Simulation summary

| Compound | Symmetry | Method | Result |
|---|---|---|---|
| AsF4Na | R-3m | SCAN | calculated E_g (direct) 4.218 eV |
| SnSi3O8 | Pmmm | GGA-PBEsol | longest Si–neighbour distance in the first coordination sphere 1.902 Å |